CaGa4O7 (space group C2/c) was studied in an estimate of the branch point (r2SCAN), where its height of the branch point above the valence-band top equals 2.93 eV.

Within an estimate of the branch point (r2SCAN), Ca3AsN (space group Pnma) is found to have a height of the branch point above the valence-band top of 0.70 eV.